| Crystal | System | Theory | Remark | Bond dissociation energy at 0 K [eV] |
|---|---|---|---|---|
| SnCl(NH2) + Cl channel of gas-phase SnCl2(NH2) dissociation | - | r²SCAN-D4//ωB97X-D3(BJ) | not checked against measurements | 2.13 |
| the gas-phase dissociation Ni(dmap) → Ni + dmap | dmap: 1-dimethylamino-2-propoxo | r²SCAN-D4//ωB97X-D3(BJ) | not checked against measurements; the double hybrid and the other functionals disagree; an electronic state is unsure | 3.55 |
| gas-phase dissociation Mo(NtBu)2H2 → Mo(NtBu)2H + H | - | PBE0-D3(BJ)//ωB97X-D3(BJ) | not checked against measurements | 2.96 |
| gas-phase dissociation In(NMe2) → In + NMe2 | - | r²SCAN-D4//ωB97X-D3(BJ) | not checked against measurements | 2.33 |